DFT results

Calculations on tetragonal lanthanum copper oxyselenide (space group P4/nmm) (-1.5% biaxial strain parallel to (110), zero out-of-plane strain) with r2SCAN+D3(BJ) yield a mh* (harmonic average over directions) of 0.626 m0, an E_strained − E_unstrained of 5.361 meV atom⁻¹ and an average in-plane stress (tensile positive) of -3.159 GPa. Experiment gives LaCuOSe (P4/nmm) a hole mass of 1.6 m_e (1.7e+21 carriers per cm³, 298 K, Mg-doped, degenerate p-type, epitaxial film, free-carrier absorption).

With r2SCAN, we obtain for monoclinic GaAl2BN4 (space group Pm) a mh* (harmonic average over directions) of 0.678 m0.

Calculations on Ba2PbHf3O9 (space group P4/mmm) (at 5 GPa) with BLYP (remark: doubtful) yield a mh* (harmonic average over directions) of 1.633 m0.

Calculations on SnGeTi2O8 (space group P3) (at 1.5 GPa) with PBEsol+U (remark: doubtful) yield a mh* (harmonic average over directions) of 3.157 m0.